Task: estimate the r2SCAN meta-GGA result for Al3NiHf2 [No. 166].
Answer: ρ(300 K) 27.9 μΩ-cm

Task: estimate the DFT (PBEsol) result for Cu3Mo [No. 123].
Answer: ab-plane electron-phonon resistivity at 300 K 7.094 μΩ-cm, electron-phonon coupling constant λ 0.369 and average distance an electron travels between collisions at 300 K 11.48 nm

Q: What does DFT (PBEsol) give for V2HfSrO8 [No. 164]?
A: The lowest q = 0 optical phonon frequency ν_opt (minus sign if imaginary) is -56.46 1/cm, the mean clamped-ion dielectric constant is 3.992, the long-wavelength index of refraction (isotropic average) is 1.998 and the birefringence n_∥ − n_⊥ relative to the optic axis is -0.102.

Q: What does DFT (PBEsol) give for Ba2KSbO [No. 123] (remark: without LO-TO splitting)?
A: The ω_max(Γ) is 284 1/cm.